First-principles data

With r2SCAN meta-GGA, we obtain for a P–O defect pair (P(Si)–O(i)) in 4H-carborundum (in its lowest form at each charge) (remark: not checked against measurements) a relaxation volume (charge +1, Fermi level at the valence band top) of 7.5 Å³, a relaxation volume (charge +1, Fermi level at the conduction band bottom) of 7.8 Å³, a slope of the formation energy with tensile biaxial strain in the (001) plane (charge +1, Fermi level at the valence band top) of -29 meV/%, a slope of the formation energy with tensile strain under uniaxial stress along [100] (charge +1, Fermi level at the valence band top, minimum over orientations) of -35 meV/% and a slope of the formation energy with tensile strain under uniaxial stress along [100] (charge +1, Fermi level at the valence band top, maximum over orientations) of 20 meV/%.